Computed values

non-crystalline SiO2 with 4.1 surface OH groups per square nanometer, tricarbonyl(trimethylenemethane)ruthenium adsorbed on a full inhibitor layer of (dimethylamino)dimethyl(3,3,3-trifluoropropyl)silane (bound by SiMe2(C2H4CF3)(NMe2) + H* → SiC5H10F3* + C2H7N; 2.1 per nm²), less one molecule per cell,, A = 1.45 nm², P = 10 Pa by transition-state theory on optB88-vdW//r²SCAN+rVV10 (remark: not checked against measurements; one patch of a glass that a learned potential made; the slab has a lower form; with estimated vibrations) -> log10 of the equilibrium fractional coverage by the intact molecule, ignoring reactions (250 °C) -5.5
clean W(110) surface, bis(cyclopentadienyl)dimethylhafnium adsorbed on a full inhibitor layer of butanethiol (bound by BuSH → C4H9S* + ½ H2; 6.1 per nm²), A = 1.48 nm², P = 10 Pa by transition-state theory on rev-vdW-DF2//r²SCAN+rVV10 (remark: not checked against measurements; with estimated vibrations) -> log10 of the equilibrium fractional coverage by the intact molecule, ignoring reactions (250 °C) -11.0
hydroxylated monoclinic HfO2(-111), with 2.3 terminal OH and 2.3 bridging OH per nm², tricarbonyl(trimethylenemethane)ruthenium adsorbed on a full inhibitor layer of (dimethylamino)trimethylsilane (bound by SiMe3(NMe2) + H* → SiC3H9* + C2H7N; 3.1 per nm²), 1.31 nm² cell, gas at 10 Pa by transition-state theory on r²SCAN+rVV10 (remark: not checked against measurements; with estimated vibrations) -> log10 of the equilibrium fractional coverage by the intact molecule, ignoring reactions (250 °C) -10.3
clean Cu(111) surface, tricarbonyl(trimethylenemethane)ruthenium adsorbed on a full inhibitor layer of isopropanol (bound by iPrOH → C3H7O* + ½ H2; 3.4 per nm²), A = 1.48 nm², P = 10 Pa by transition-state theory on optB88-vdW//r²SCAN+rVV10 (remark: not checked against measurements; with estimated vibrations) -> log10 of the equilibrium fractional coverage by the intact molecule, ignoring reactions (250 °C) -8.0
bare TiN(100), bis(ethylcyclopentadienyl)ruthenium adsorbed on a full inhibitor layer of CF3C2H4SH (bound by CF3C2H4SH → C3H4SF3* + ½ H2; 5.6 per nm²), less one molecule per cell,, 1.78 nm² cell, gas at 10 Pa by transition-state theory on optB88-vdW//r²SCAN+rVV10 (remark: not checked against measurements; with estimated vibrations) -> log10 of the equilibrium fractional coverage by the intact molecule, ignoring reactions (250 °C) -6.1
clean Ru(0001) surface, bis(ethylcyclopentadienyl)ruthenium adsorbed on a full inhibitor layer of pinacolborane (bound by HBpin → BC6H12O2* + ½ H2; 2.5 per nm²), less one molecule per cell,, A = 1.57 nm², P = 10 Pa by transition-state theory on optB88-vdW//r²SCAN+rVV10 (remark: not checked against measurements; with estimated vibrations) -> log10 of the equilibrium fractional coverage by the intact molecule, ignoring reactions (250 °C) -6.8